PtTeSe4, neutral V(Se) (next to 1 Pt and 2 Te) in a sheet, 36-atom cell | DFT-r2SCAN | calculated largest gap near E_F: 0.737 eV | calculated E_LUMO − E_HOMO: 0.737 eV
Y2ZnMnO6 [C2/m, no. 12], Mn-site vanadium, 1 in 4 | r²SCAN+rVV10 (remark: doubtful) | calculated largest gap near E_F: 1.406 eV
PbN3Cl [P21/m, no. 11] | DFT-HSE06 | calculated largest gap near E_F: 3.884 eV | calculated E_LUMO − E_HOMO: 3.884 eV
Zr2Ge3SiN8 [R3m, no. 160] | v2-sregTM | calculated largest gap near E_F: 2.086 eV | calculated E_LUMO − E_HOMO: 2.086 eV
Cd3Se2Te [Fdd2, no. 43], As(Se) (site 2 of 3), 1 in 8 | DFT-PBEsol | calculated largest gap near E_F: 0.302 eV | calculated E_LUMO − E_HOMO: 0.000 eV
hexagonal GST147 [P-3m1, no. 164] | DFT-HSE06 | calculated largest gap near E_F: 0.545 eV | calculated E_LUMO − E_HOMO: 0.545 eV [observed: GeSb4Te7 (amorphous): optical gap 0.5 eV (film, optical transmission)]
Ag4CdGe2S7 [Cc, no. 9], Ca(Ag) (site 4 of 4), 1 in 8 | DFT-PBEsol | calculated largest gap near E_F: 0.526 eV | calculated E_LUMO − E_HOMO: 0.000 eV
Fr2HCl [R-3m, no. 166] | DFT-HSE06 | calculated largest gap near E_F: 3.808 eV | calculated E_LUMO − E_HOMO: 3.808 eV
nickel(II) metavanadate [Amm2, no. 38] | CAM-B3LYP | calculated largest gap near E_F: 6.312 eV | calculated E_LUMO − E_HOMO: 6.312 eV | maximum site-projected spin moment: 1.737 μ_B
Cd3ZnS2Te2 [Pm, no. 6] | DFT-HSE06 | calculated largest gap near E_F: 1.393 eV | calculated E_LUMO − E_HOMO: 1.393 eV
Mg2CdHgTe4 [I-4], Sb substituting for Te, 1 in 16 | DFT-HSE06 | calculated largest gap near E_F: 1.317 eV | calculated E_LUMO − E_HOMO: 0.000 eV
CdHg2STe2 [Cm, no. 8] | DFT-HSE06 | calculated largest gap near E_F: 0.616 eV | calculated E_LUMO − E_HOMO: 0.616 eV
Cs2SrCdCl6 [Fm-3m, no. 225], neutral Cd(Sr), 40-atom cell | r²SCAN+D4 | calculated largest gap near E_F: 3.905 eV | calculated E_LUMO − E_HOMO: 3.905 eV
SrLaCuTe3 [P-1] | DFT-HSE06 | calculated largest gap near E_F: 1.102 eV | calculated E_LUMO − E_HOMO: 1.102 eV
ZnN6 [P1, no. 1] | DD-r²SCANH | calculated largest gap near E_F: 6.715 eV | calculated E_LUMO − E_HOMO: 6.715 eV
NaSeAsS [Cc, no. 9], neutral V(As), 32-atom cell | DFT-HSE06 | calculated largest gap near E_F: 0.988 eV | calculated E_LUMO − E_HOMO: 0.988 eV | M_tot per cell: 1 μ_B | maximum site-projected spin moment: 0.279 μ_B